Computed values

Crystal  System  Method  Remark  Result
gaseous VO(NH2)2  name: diamidooxovanadium  ωB97M-V//ωB97X-D3(BJ)  -  V-centred 3d character of the orbital holding the additional electron in the structurally relaxed anion 81 %; N-centred 2p character of the orbital holding the additional electron in the structurally relaxed anion 8 %; root-mean-square (RMS) radius of the orbital occupied by the extra electron in the geometry-optimized anion 1.2 Å
amorphous phase of InGaZnO₄ (270 K/ps quench)  Zn atom (bonded to 6 O at 1.96 to 2.44 Å), melt-quench model no. 7, without defects  DFT (r2SCAN)  such values missed their lab check; a learned potential made the glass  ⁶⁷Zn quadrupolar coupling constant C_Q -19.1 MHz; EFG asymmetry parameter η 0.21